{"formula": "a-HfO₂ with a surface OH coverage of 6.7 per nm²", "case": "reaction [C7H8N]* + HfCl4 → Cl* + [C7H8N]HfCl3 at a full inhibitor layer of p-toluidine (bound by toluidine + OH* → C7H8N* + H2O; 4.2 per nm²), A = 1.19 nm², P = 10 Pa", "xc": "transition-state theory on r²SCAN+rVV10", "remark": "not checked against measurements; an unconfirmed saddle; one patch of a glass that a learned potential made; with estimated vibrations", "Arrhenius E_a of the reaction from the adsorbed state at 250 °C [eV]": 1.16, "log10 of the frequency factor for reaction of the adsorbed molecule in s⁻¹ at 250 °C": 11.1, "base-10 logarithm of the unimolecular rate constant from the adsorbed state in s⁻¹ at 250 °C": -0.1, "log10 of the backward rate constant (s⁻¹) at 250 °C": 3.3, "log10 of the probability of reaction per gas-surface collision at 250 °C": -13.9}